{"formula": "W2Be", "sg": "I4/mcm", "xc": "DFT-r2SCAN", "mass density [g/cm^3]": 16.03, "energy above the convex hull of competing phases [meV/atom]": 56, "E_coh per atom [eV atom⁻¹]": 6.69, "total DOS at the Fermi energy [per eV per atom]": 0.30}
{"formula": "(001)-oriented Nb₃Be₃Ga₂ surface", "sg": "Cmcm", "xc": "DFT-r2SCAN", "remark": "on (001), with the saddle 0.66 eV below the gas", "r2SCAN E_act for surface dissociation of H₂O (gas-phase initial state) [eV]": 0.00}